{"compound": "tetragonal Nb-Zn-Ga compound NbZnGa", "space_group": "P4/nmm", "method": "DFT (r2SCAN)", "mean Bader basin volume (Nb) [Å³]": 16.4, "mean Bader basin volume (Zn) [Å³]": 13.6, "mean Bader basin volume (Ga) [Å³]": 16.5}
{"compound": "rhombohedral potassium yttrium telluride (KYTe2)", "space_group": "R-3m", "method": "r2SCAN+rVV10", "mean Bader basin volume (K) [Å³]": 22.2, "mean Bader basin volume (Y) [Å³]": 16.6, "mean Bader basin volume (Te) [Å³]": 50.5}
{"compound": "tetragonal Sc-Ru-Ir compound Sc5RuIr4", "space_group": "P4/mmm", "method": "DFT (r2SCAN)", "mean Bader basin volume (Sc) [Å³]": 9.5, "mean Bader basin volume (Ru) [Å³]": 22.1, "mean Bader basin volume (Ir) [Å³]": 23.8}
{"compound": "rhombohedral La-Au-Bi compound LaAu9Bi2", "space_group": "R-3m", "method": "DFT (r2SCAN)", "mean Bader basin volume (La) [Å³]": 22.2, "mean Bader basin volume (Au) [Å³]": 20.4, "mean Bader basin volume (Bi) [Å³]": 25.2}
{"compound": "Nb4BBi2", "space_group": "I4/m", "method": "DFT (r2SCAN)", "mean Bader basin volume (Nb) [Å³]": 15.8, "mean Bader basin volume (B) [Å³]": 10.4, "mean Bader basin volume (Bi) [Å³]": 30.1}
{"compound": "monoclinic Pd8Ge2Si", "space_group": "C2/m", "method": "DFT (r2SCAN)", "mean Bader basin volume (Pd) [Å³]": 16.1, "mean Bader basin volume (Ge) [Å³]": 12.4, "mean Bader basin volume (Si) [Å³]": 10.3}
{"compound": "monoclinic Mg-Au compound Mg2Au5", "space_group": "C2/c", "method": "DFT (r2SCAN)", "mean Bader basin volume (Mg) [Å³]": 5.6, "mean Bader basin volume (Au) [Å³]": 22.2}
{"compound": "hexagonal barium copper phosphide (Ba2Cu6P3)", "space_group": "P-62m", "method": "DFT (r2SCAN)", "mean Bader basin volume (Ba) [Å³]": 27.3, "mean Bader basin volume (Cu) [Å³]": 14.8, "mean Bader basin volume (P) [Å³]": 25.5}
{"compound": "cubic Ba-Ni-In compound Ba3Ni4In4", "space_group": "I-43m", "method": "DFT (r2SCAN)", "mean Bader basin volume (Ba) [Å³]": 27.6, "mean Bader basin volume (Ni) [Å³]": 17.1, "mean Bader basin volume (In) [Å³]": 28.8}
{"compound": "gahnite (ZnAl2O4)", "method": "DFT (r2SCAN)", "mean Bader basin volume (Zn) [Å³]": 10.1, "mean Bader basin volume (Al) [Å³]": 3.2, "mean Bader basin volume (O) [Å³]": 12.4}
{"compound": "hexagonal cesium yttrium telluride (Cs6YTe4)", "space_group": "P63mc", "method": "r2SCAN+rVV10", "mean Bader basin volume (Cs) [Å³]": 47.4, "mean Bader basin volume (Y) [Å³]": 18.9, "mean Bader basin volume (Te) [Å³]": 64.1}
{"compound": "orthorhombic Ca-Al-Sn compound Ca4Al3Sn", "space_group": "Pmm2", "method": "DFT (r2SCAN)", "mean Bader basin volume (Ca) [Å³]": 16.7, "mean Bader basin volume (Al) [Å³]": 38.8, "mean Bader basin volume (Sn) [Å³]": 49.1}